DFT results

We ran r2SCAN+rVV10 on F-43m CdSe (110) on top of Ia-3 Y2O3 (110) and found that its work of interfacial separation is 0.648 J/m^2, its minimum interfacial distance is 2.21 Å and its dipole-induced potential shift at the interface is 1.45 eV. When Fm-3m Li2Te (111) on top of R-3m B6O (0001) is calculated with r2SCAN+rVV10, the work of interfacial separation is 0.749 J/m^2, the minimum interfacial distance is 2.14 Å and the dipole-induced potential shift at the interface is -2.17 eV.